Calculated properties

Within AM05, Al$_{4}$As$_{3}$Bi [Amm2, No. 38] is found to have a computed min. direct gap of 0.149 eV. AgCuGa2O4 [P-6m2] (-3.6% biaxial strain in the (0001) plane, other dimensions held) was studied in hybrid DFT (HSE06), where its lowest zone-center optical phonon frequency (negative if imaginary) equals 35.53 cm^-1. ordered MgAs$_{0.5}$P$_{3.5}$ [P1, No. 1] (ε$_{biax}$ = +2% in the (001) plane) was studied in DFT-LDA, where its strain energy equals 5.403 meV atom⁻¹ and its average in-plane stress (tensile positive) equals 2.151 GPa. Within DFT (PBEsol), L12 VPt$_{3}$ is found to have a lowest zone-center optical phonon frequency (negative if imaginary) of 114.2 cm^-1. Within EAM (force field), CoAl$_{4}$ [R-3m, No. 166] is found to have an elastic stiffness coefficient c$_{44}$ of 32.42 GPa, a Hill-averaged Poisson ratio of 0.307, a longitudinal acoustic velocity (polycrystalline average) of 5.928 km/s, an aggregate shear-wave velocity V$_{S}$ of 3.131 km/s and a θ$_{D}$ from elastic constants of 418.1 K. Within MS0, Ni2In-type MnPtGa is found to have a N(E) within ~0.2 eV of E$_{F}$ of 0.340 states/eV per atom, a spin polarization near E$_{F}$ of -3.74 % and a maximum atom-resolved spin moment of 3.934 μ_B. NbSi [Fm-3m] was studied in DFT-LDA, where its N(E) within ~0.2 eV of E$_{F}$ equals 0.718 states/eV per atom and its average v$_{F}$ equals 5.215 10⁵ m/s. Within MACE-MPA-0 (machine-learned potential), chromium monogermanide [P2$_{1}$3, No. 198] (ε$_{biax}$ = +1.5% in the (001) plane) is found to have a strain energy of 5.147 meV atom⁻¹ and an average in-plane stress (tensile positive) of 3.899 GPa. Within PET-OMAD-S (machine-learned potential), K$_{2}$MgCdBi$_{2}$ [P-4m2, No. 115] (remark: without LO-TO splitting) is found to have a highest Γ-point phonon frequency of 217 cm^-1. Within r2SCAN+D3(BJ), Nb$_{3}$SeO$_{8}$ [C2/m, No. 12] is found to have a mean distance d$_{avg}$ of the 3 nearest atoms from the O site of 2.104 Å. MgPtPdSn [F-43m, No. 216] (in the MgPtPdAl lattice) was studied in DFT-LDA, where its N(E) within ~0.2 eV of E$_{F}$ equals 0.314 states/eV per atom and its average v$_{F}$ equals 10.28 10⁵ m/s. BiSbS$_{2}$F$_{2}$ [Pmn2$_{1}$, No. 31] was studied in r2SCAN+D3(BJ) (remark: without LO-TO splitting), where its highest Γ-point phonon frequency equals 351 cm^-1. Within r2SCAN+D3(BJ)-ATM, Sr$_{3}$Ca$_{5}$N$_{4}$Se [Cm, No. 8] is found to have a direction-averaged hole mass m$_{h}$ (harmonic mean) of 0.660 m0. KNaCa$_{2}$I$_{2}$Br$_{4}$ [Amm2, No. 38] was studied in DFT-LDA (remark: doubtful: it includes the strain energy of another functional's geometry), where its formation energy from the elements equals -2.03 eV per atom. AgNiZn2 [P4/mmm] was studied in hybrid DFT (HSE06), where its V/N equals 13.9 Å³ per atom. BaCaAuAs [F-43m] (on the lattice of BaCaAuSb) was studied in DFT (PBEsol), where its computed bandgap equals 0.43 eV. Within HISS, MgLu$_{3}$O [Pm-3m, No. 221] is found to have an aggregate shear-wave velocity V$_{S}$ of 2.479 km/s and a θ$_{D}$ from elastic constants of 295.6 K. MgZn$_{3}$Se$_{2}$STe [Cm, No. 8] was studied in hybrid DFT (HSE06), where its mean distance d$_{avg}$ of the 4 nearest atoms from the Mg site equals 2.578 Å. Mg$_{2}$Cd$_{2}$STe$_{3}$ [Cm, No. 8] (ε$_{biax}$ = -3.6% in the (001) plane) was studied in DD-r2SCANH, where its computed min. direct gap equals 2.486 eV. Au4Al3 [I4/mmm] (+1.8% shear strain between [110] and [001]) was studied in DFT (r2SCAN), where its lowest zone-center optical phonon frequency (negative if imaginary) equals 38.73 cm^-1. Within PBEsol+D3(BJ), Cu2Bi2O2SSe [P4mm] (+1.2% uniaxial strain along [001]) is found to have a V/N of 15.7 Å³ per atom. Within DFT-LDA, TlInBr3 [R3] (remark: doubtful: it includes the strain energy of another functional's geometry) is found to have a formation energy from the elements of -0.97 eV per atom. Within hybrid DFT (HSE06), K3NaSe2 [P-4m2] (on the lattice of K3NaTe2) is found to have a computed bandgap of 2.45 eV. Within hybrid DFT (HSE06), YRuSi [P-6m2, No. 187] is found to have a N(E) within ~0.2 eV of E$_{F}$ of 0.598 states/eV per atom and an average v$_{F}$ of 4.747 10⁵ m/s. ordered Cd$_{0.75}$Zn$_{0.25}$S [P-43m, No. 215] (under 3 GPa pressure) was studied in AM05, where its V/N equals 22.3 Å³ per atom. Within PET-OMat-S (machine-learned potential), Ti$_{2}$SiC [R3m, No. 160] is found to have an elastic stiffness coefficient c$_{44}$ of 111.0 GPa, a Hill-averaged Poisson ratio of 0.233, a longitudinal acoustic velocity (polycrystalline average) of 8.374 km/s, an aggregate shear-wave velocity V$_{S}$ of 4.944 km/s and a θ$_{D}$ from elastic constants of 693.5 K. Cs2AgAuTiS4 [C222] (at 0.5 GPa) was studied in DFT (r2SCAN), where its V/N equals 27.4 Å³ per atom. Within HSE03, PdAl2 [P-62m] is found to have a V/N of 15.1 Å³ per atom. Within MACE-MPA-0 (machine-learned potential), auricupride (AuCu$_{3}$) (remark: without LO-TO splitting) is found to have a highest Γ-point phonon frequency of 202 cm^-1. Within DFT (PBEsol), YSH [P-6m2] (-1.6% biaxial strain in the (11-20) plane) is found to have a computed bandgap of 1.32 eV. CsMg$_{4}$As$_{3}$ [P4/mmm, No. 123] was studied in vdW-DF3-opt1, where its V/N equals 26.2 Å³ per atom. SrLaPd2P2 [P-3m1] was studied in hybrid DFT (HSE06), where its N(E) within ~0.2 eV of E$_{F}$ equals 0.196 states/eV per atom.